According to HSE06 on r2SCAN geometries, (111) cleavage through a layer of interstitial Fe in Si (elemental silicon) (space group #227) (iron sheet concentration 1.95/nm², equivalent to 1 in every 4 primitive planar cells, neutral supercell, split at an interlayer distance of 2.36 Å) (remark: not checked against measurements; may depend on the slab's thickness; less certain, as the guest may lift the face's reconstruction) has a relative change in relaxed work of separation with respect to the pure crystal of -12.1 % and a Griffith work of fracture after relaxation (both fracture surfaces together) of 2.69 J m⁻².